DFT results

r²SCAN gives Sn lattice diffusion in bcc Mo (remark: this method missed its lab check) a migration energy of the substitutional tin–molybdenum vacancy complex of 1.75 eV.